Calculated properties

[r2SCAN] ordered FeNi₂Se₀.₅S₁.₅ in Cm: density of states within about 0.2 eV of the Fermi level = 0.542 states/eV per atom
[r2SCAN+SOC] ordered ZrTa₁.₅Nb₀.₅N in P4mm, +1.6% biaxial strain in the (001) plane, other dimensions held: density of states within about 0.2 eV of the Fermi level = 0.623 states/eV per atom, energy relative to the unstrained cell = 10.84 meV/atom, mean in-plane stress, positive in tension = 6.720 GPa
[BLYP] Pb₃HgSe₄ in P4/mmm: density of states within about 0.2 eV of the Fermi level = 0.102 states/eV per atom
[PBEsol] Fe₃AlN₄ in R3m, +2.4% biaxial strain in the (0001) plane, other dimensions held: density of states within about 0.2 eV of the Fermi level = 0.686 states/eV per atom, spin polarisation near the Fermi level = -5.01 %, largest spin moment on one atom = 0.159 μB, mean in-plane stress, positive in tension = 13.57 GPa
[LDA] Ni₂FeCo in I4̄m2: density of states within about 0.2 eV of the Fermi level = 1.056 states/eV per atom, mean Fermi velocity = 2.422 10⁵ m/s, spin polarisation near the Fermi level = -54.08 %, largest spin moment on one atom = 2.476 μB, magnetocrystalline anisotropy (positive for an easy axis) = 0.014 meV/atom, magnetocrystalline anisotropy per volume (positive for an easy axis) = 0.227 MJ/m³; vs experiment: Fe0.25Co0.25Ni0.5 (alloy, Fm-3m): magnetic anisotropy constant 0.0004 MJ/m³ (293 K, K1; composition in %)
[PBEsol] Ca₃BiO₆ in R3̄: density of states within about 0.2 eV of the Fermi level = 1.204 states/eV per atom
[PBEsol] W6PtRh in P4/mmm, at 1.5 GPa: density of states within about 0.2 eV of the Fermi level = 0.875 states/eV per atom
[HSE06] In2Al2NSb3 in Pmm2: density of states within about 0.2 eV of the Fermi level = 0.058 states/eV per atom